First-principles data

compound & space group & case & functional & remark & result \\
\hline
c-Si & - & Zn–O complex (Zn_Si–Oᵢ), N↑ − N↓ equivalent to 1 μB at q = -1 and 0 μB at q = -2 & HSE06 & the pair isn't bound at some charges; one vibration describes it poorly; from an extrapolated curve; such barriers missed their lab check, and real ones can be far lower & classical hole-capture energy barrier from the crossing of the configuration-coordinate curves, initial charge -2 1.49 eV \\
Ge(111), with one H on each top Ge atom & - & etch step (*Ge)GeH2(OH) + HCl(g) → *GeH + GeH2Cl(OH)(g) (HCl breaking the last Ge-Ge back bond), 1.25 nm² cell & transition-state theory on rev-vdW-DF2//r2SCAN+rVV10 & r2SCAN+rVV10 missed its lab check on barriers & log₁₀ of the barrier-crossing rate (s⁻¹ per free site) from the gas phase at 25 °C and 1 Torr -15.4; log₁₀ of the barrier-crossing rate (s⁻¹ per free site) from the gas phase at 250 °C and 1 Torr -7.7; log₁₀ of the barrier-crossing rate (s⁻¹ per free site) from the gas phase at 600 °C and 1 Torr -3.5; log10 of the rate constant in s⁻¹ for reaction from the adsorbed state at 25 °C -12.1; log10 of the rate constant in s⁻¹ for reaction from the adsorbed state at 250 °C -1.8; log10 of the rate constant in s⁻¹ for reaction from the adsorbed state at 600 °C 3.7 \\
amorphous Si₄₀O₇₀ cell representing SiOₓ at x = 1.75 & - & one HF molecule, at one cell's bottleneck, in a ring of 7 Si and 5 O atoms, centred 2 Å from the nearest atom of the undisturbed glass, closest contact H to O 1.42 Å & r2SCAN+rVV10 & not checked against measurements; the glass is a bond-switching model & overall permeation barrier along the optimal minimum-energy path (MEP) through the glass, referenced to the isolated gas species 0.28 eV; diffusion barrier (highest point on the lowest-barrier path through the glass, relative to the lowest-energy site) 0.86 eV; zero-point energy correction to the permeation barrier 0.08 eV \\
a shorted capacitor of wurtzite AlN (0001) on Pt(111) and under Ti-ended TiN(111) & - & 8 cation planes thick, fcc Pt and rock-salt TiN strained to fit the film, abrupt single-domain model, polarized toward the top interface & LDA on r2SCAN+rVV10 geometries & not checked against measurements; an electrode reconstructed & E⊥ in the film (normal to the film plane, negative if opposing P) -4.7 MV/cm \\
monoclinic HfO₂ & No. 14 & Mg–Nb complex (Mg_Hf–Nb_Hf), energetically preferred configuration in each charge state & HSE06 & the pair may not be bound; the supercell may bias an open shell's anisotropy; not checked against measurements & minimum eigenvalue of the elastic dipole tensor P(q = -3), electron chemical potential at the VBM (positive for a defect that expands the host) -0.4 eV; P2 (principal elastic dipole components ordered P1 ≤ P2 ≤ P3, positive = expansive), q = -3, EF = E_VBM 0.9 eV; largest eigenvalue of the defect force-dipole tensor at charge -3, with the Fermi level at the valence band edge (positive when the defect expands the lattice) 13.3 eV \\
rutile SnO₂ & - & Sc atom occupying a Sn lattice site (Sc_Sn), charge 0, spin 1/2, about Cs symmetry, nucleus: Sn with 6 O at 2.00 to 2.16 Å, 2.16 Å from the atom with the most spin & DD-PBE0 on HSE06 geometries & - & local spin population from Voronoi analysis -0.006 electrons \\
bare Rh(111) & - & C atom (in C4CrO4; bonded to O and Cr, and to Rh of the surface; C-O 1.21 Å, C-Cr 1.90 Å, C-surface Rh 2.10 Å) of reacted Cr(CO)6 (split into C4CrO4 (on Rh) and 2 × CO (on Rh)), coverage 1.01 per nm² & r2SCAN on r2SCAN+rVV10 geometries & other products may be lower & Bader charge on C in the ground state 0.61 e; Bader charge of C with the core hole (hole charge included) -0.09 e; increase in the adsorbate's Bader electron population with the core hole (an overestimate of the charge transfer) 1.07 \\
Ir_i in amorphous Hf₂Si₂O₅N₂ & - & EF − E_VBM = Eg/2 & r²SCAN & not checked against measurements; a learned potential made the glass; no lower charge was tried & lowest-energy charge state 0.00 e \\
amorphous In-Ga oxide (In:Ga = 1:5) & - & Ga atom (bonded to 5 O; 2.48 Å from the defect) at an O vacancy holding one H (charge -1; as H on metal; the missing O was bonded to 4 Ga; nearest metals Ga at 1.4 Å, Ga at 1.8 Å, Ga at 2.3 Å, Ga at 2.5 Å and Ga at 3.3 Å) & HSE06 on r2SCAN geometries & such values missed their lab check; a learned potential made the glass; it may ionize in a larger cell; metals trap two of the electrons, and in HSE06 such forms are almost never as stable as charge +1 & nuclear quadrupole coupling constant C_Q of ⁷¹Ga -15.6 MHz \\
clean Ir(111) & - & intact adsorbed TiBr4, coverage = 0.98/nm2 & r2SCAN on r2SCAN+rVV10 geometries & - & Φ (with adsorbate) 5.46 eV \\
4H-SiC & - & As–Ge complex (As_Si–Ge_Si), 4H stacking, defect charge +1, Si site with 4×C at 1.88 to 1.89 Å plus Si site with 4×C at 1.89 to 1.90 Å & r²SCAN & - & Bader charge on a single C atom at 1.2 Å from the defect centre -2.00 e; Bader charge on a single C atom at 2.1 Å from the defect centre -2.46 e; average partial charge from Bader analysis of 2 carbon atoms 2.5 Å away from the defect center -2.27 e; average partial charge from Bader analysis of 2 carbon atoms 3.1 Å away from the defect center -2.46 e; Bader charge on a single C atom at 3.3 Å from the defect centre -2.28 e; average partial charge from Bader analysis of 3 silicon atoms 3.5 Å away from the defect center 2.77 e \\
MgO & Fm-3m & N on O's site next to interstitial H, charge -1, spin 1/2, about Cs symmetry & r2SCAN on HSE06 geometries & this charge is never the stable one & N↑ − N↓ summed over all H atoms 0.49 electrons; N↑ − N↓ summed over all Mg atoms 0.03 electrons; N↑ − N↓ summed over all N atoms 0.00 electrons; N↑ − N↓ summed over all O atoms 0.48 electrons \\